r²SCAN+SOC predicts that a neutral Sc-on-Ga antisite (ScGa) in Ga₂CuSc₂ (P4/mbm) (supercell size: 30 atoms, reference: pure elements) (remark: doubtful: it includes the strain energy of another functional's geometry) has an energy of formation of 1.82 eV.
PBEsol gives a neutral Ti vacancy in Ti2Ta5 (I4/mmm) (35-atom cell) a density of states within about 0.4 eV of the Fermi energy of 1.267 states/eV per atom.
PBEsol gives the (11-20) surface of RbLi2BiCl6 (R-3) (9.9 Å film) a mean distance to the closest neighbouring atom of 2.520 Å, an extent of the slab's atomic coordinates along the surface normal of 8.684 Å and a shortest interatomic distance of 2.247 Å.
rVV10 gives Al₂CO (I4̄2d) a harmonic mean of the directional hole effective masses of 1.342 m0.
HSE06 gives the (100) facet of VNa₂KO₄ (I4̄2m) (14.3 Å slab) a mean distance to the closest neighbouring atom of 1.972 Å, an extent of the slab's atomic coordinates along the surface normal of 13.23 Å and a shortest interatomic distance of 1.678 Å.
rVV10 gives a neutral W-on-Se antisite (WSe) (next to 2 Ta and 1 W) in WTaSe₄ (Pmma) (supercell size: 24 atoms, reference: pure elements) an energy of formation of 4.23 eV.
HISS predicts that the (100) facet of Al₄RhRu₃ (I4/mmm) (6.3 Å slab) (remark: doubtful: it includes the strain energy of another functional's geometry) has a surface energy per unit area of 2.56 J m⁻².
r²SCAN gives InNiCoHf (F4̄3m) (remark: doubtful) a shear modulus (VRH average) of 84.45 GPa, a Young's modulus (Voigt–Reuss–Hill average) of 214.2 GPa, a C11 of 231.5 GPa, a C12 of 114.9 GPa, a C44 of 108.3 GPa and a ν_VRH of 0.268.